Calculated properties

1. clean Ge(001)-(2×1) apart from the reaction site, reaction CH2CH(CH3)2* → H* + CH2C(CH3)2(g) (β-hydride elimination; the group's β H atom goes to a surface Ge atom that is two bonds from its site) at the two atoms of one dimer (Ge-CH2CH(CH3)2 and Ge-H), 2.56 nm² cell: transition-state theory on r2SCAN+rVV10 (remark: not checked against measurements; the products lie above the transition state) base-10 logarithm of the barrier-crossing rate constant in s⁻¹ at 300 °C 2.3, base-10 logarithm of the barrier-crossing rate constant in s⁻¹ at 400 °C 3.9, base-10 logarithm of the barrier-crossing rate constant in s⁻¹ at 500 °C 5.2
2. breaking of the Ta-O bond in a cluster model of Ta₂O₅, TaO(OH)₂-OTaO(OH)₂, on reaction with HF in the aqueous phase, 1 further explicit water, etchant at 1 mol/L, a path on which the metal first binds the new group: LC-ωPBE-D3(BJ)/SMD//B3LYP-D4 (remark: this method missed its lab check; the change with temperature is unreliable; the metal has fewer neighbors than in many solids, so may react far more easily than its film; the metal may hold too few waters; ωB97M-V's barriers on metals are below measured ones; forms with a further bridge, which can be much lower, were left out) per-bond log10 TST rate (rate in s⁻¹) for 1 M etchant at T = 80 °C 4.1
3. Mn at the Ir(111)/N-terminated wurtzite AlN(0001̄) coincidence interface, most stable interstitial site, one solute atom per 0.77 nm², matched at 4:3 surface cells, rotated by 30°, AlN strained by 1% and 1%: DFT (r2SCAN) (remark: not checked against measurements; an idealized interface, with no sites tried inside the AlN) E_seg relative to a substitutional site in bulk Ir (negative if bound) -0.35 eV
4. cubic BN (F-43m) containing 5.3×10²¹ cm⁻³ substitutional Ge on B sites (6.25% site fraction), periodic array of neutral dopants, at the undoped r2SCAN lattice, no spin-orbit coupling: HSE06 on r2SCAN geometries (remark: this method missed its lab check) rigid-band conductivity effective mass of the pure host at the same free-electron density 0.468 mₑ, unscreened plasmon energy of the undoped host at matched electron density in the rigid-band approximation (RBA) 3.96 eV
5. a-InGaZnO₄ (cooling rate 270 K/ps), O atom (neighbours Ga at 1.87 Å (which has 4 O), In at 2.15 Å (4 O), In at 2.21 Å (6 O), In at 2.54 Å (6 O); 3.45 Å from the defect) at an O vacancy holding one H (charge 0; as H on metal; the missing O was bonded to 1 In, 1 Ga and 2 Zn; nearest metals Ga at 1.8 Å, Zn at 1.9 Å, Zn at 2.2 Å, In at 2.4 Å and Zn at 3.4 Å): LAK on r2SCAN geometries (remark: a learned potential made the glass; it may ionize in a larger cell; this form is never the stable one in HSE06) s contribution to the local spin moment in the PAW sphere 0.007 electrons, p spin population ρp inside the atom's PAW sphere 0.043 electrons
6. amorphous multicomponent oxide with In, Ga and Zn cations in a mole ratio of 3:1:1, Zn atom (bonded to 4 O; 3.38 Å from the defect) at an O vacancy (charge +2; the missing O was bonded to 2 In and 1 Ga; nearest metals Ga at 1.7 Å, In at 2.1 Å, In at 2.3 Å, In at 3.2 Å and Ga at 3.3 Å): HSE06 on r2SCAN geometries (remark: such values missed their lab check; a learned potential made the glass) C_Q (e²qQ/h) of ⁶⁷Zn 22.5 MHz
7. gaseous SbCl3(SMe2), name: trichloro(dimethyl sulfide)antimony: r2SCAN-D4//ωB97X-D3(BJ) (remark: not checked against measurements) ionization energy without geometry relaxation 8.63 eV, adiabatic IP (cation fragments into a weakly bound complex) 8.15 eV, electron affinity (vertical) 0.31 eV, adiabatic electron affinity 1.73 eV, VDE (anion) 3.24 eV
8. a single Ga adatom on Ru(10-10): DFT (PBEsol) (remark: the same calculation in r2SCAN+rVV10 missed its lab check on metal adatoms) energy of adsorption from the free atom (negative for stable adsorption) -4.459 eV
9. CH₃CH₂CH₂CH₂(ads) → CH₃CH₂CH₂CH(ads) + H(ads) on TiSi(210) (Si termination, b < c < a setting): harmonic transition-state theory on optB88-vdW//rev-vdW-DF2 (remark: the same calculation in rev-vdW-DF2 missed its lab check on barriers; the barrier may be too low, as DFT didn't follow the whole path) log₁₀ of the forward rate constant kf (s⁻¹) at 200 °C 5.7, log₁₀ of the forward rate constant kf (s⁻¹) at 300 °C 6.9, log₁₀ of the forward rate constant kf (s⁻¹) at 400 °C 7.8, log10 of the reverse rate constant in s⁻¹ at 300 °C, per site at unit coverages 4.6
10. bare (111)-oriented Rh, band of the C-H stretch of CH3 bonded to N (the lower in wavenumber of 2 such; 2 modes per cell) at the reacting site before the step NMe2* + H* → HNMe2 (earlier: HNMe2 dissociates at a bond to H), 1.0 nm² cell: r2SCAN+rVV10 (remark: such values missed their lab check in r2SCAN+rVV10) lowest harmonic normal-mode frequency within the band 2829 cm⁻¹, highest harmonic frequency in the band 2841 cm⁻¹
11. wurtzite GaN (space group P63mc), F on N's site next to Fe on Ga's site, charge +2, spin 5/2, about Cs symmetry, nucleus: Ga with 4 N at 1.93 to 1.97 Å, 3.1 Å from the atom with the most spin, mean of 2 alike: PBEsol on HSE06 geometries (remark: the isotropic part lacks core polarization) A_iso(⁶⁹Ga) 6.94 MHz, Ga-69 dipolar hyperfine constant A_dip (A∥ = A_iso + 2A_dip) 1.55 MHz
12. (101) surface of α-cristobalite SiO₂ with a single-silanol density of 4.9 nm⁻², adsorbed product of the step O-H* + MnCp2 → O-Mn(C5H5)* + CpH, coverage 0.61 per nm²: r2SCAN on r2SCAN+rVV10 geometries (remark: the product may have lower forms) vacuum level with the adsorbate relative to that of the adsorbate-free surface -0.08 eV
13. clean (11̄02) facet of α-phase Al₂O₃, ordered monolayer of the thiol C10H5F17S (R-SH → RS* + H*, R = 1H,1H,2H,2H-perfluorodecyl, H* on a surface anion), 3.08 molecules per nm², 3 per cell: r2SCAN+rVV10 on rev-vdW-DF2 geometries (remark: this kind of calculation missed its lab check; such changes were mostly too negative) work function change upon coating (vacuum level shift, no band bending) 1.24 eV
14. the reaction 22 HfSi(s) + Hf(CH3)2Cp2(g) → 11 HfSi2(s) + 12 HfC(s) + 8 H2(g): RPBE//rev-vdW-DF2 (remark: this method missed its lab check, putting depositions too far uphill) reaction energy (electronic) -1.74 eV, thermodynamic driving force as ΔG of reaction at 200 °C, each gas at 1 bar -7.43 eV, thermodynamic driving force as ΔG of reaction at 300 °C, each gas at 1 bar -8.18 eV, thermodynamic driving force as ΔG of reaction at 400 °C, each gas at 1 bar -8.98 eV
15. the reaction Al(N(CH3)2)2* → Al(N(CH3)2)* + N(CH3)2* on Al-terminated Ni2Al3(10-11): harmonic transition-state theory on RPBE//rev-vdW-DF2 log₁₀ of the forward rate constant kf (s⁻¹) at 200 °C 6.7, log₁₀ of the forward rate constant kf (s⁻¹) at 300 °C 8.0, log₁₀ of the forward rate constant kf (s⁻¹) at 400 °C 8.8, log10 of the reverse rate constant in s⁻¹ at 300 °C, per site at unit coverages 5.3
16. C-type Y₂O₃, fluorine-hafnium pair (FO–HfY), charge -2, spin 1, on the Y site with 6 O at a mean 2.28 Å, about C1 symmetry, nucleus: Y with 6 O at 2.28 to 2.35 Å, 3.75 Å from the atom with the most spin: hybrid DFT (HSE06) net unpaired spin inside the atomic Voronoi polyhedron 0.166 electrons, atomic s spin population ρs (PAW sphere) 0.010 electrons, p contribution to the site's PAW-sphere spin magnetisation 0.020 electrons, d-projected spin magnetization within the atom's PAW sphere 0.087 electrons, f-orbital spin population in the atom's PAW sphere 0.003 electrons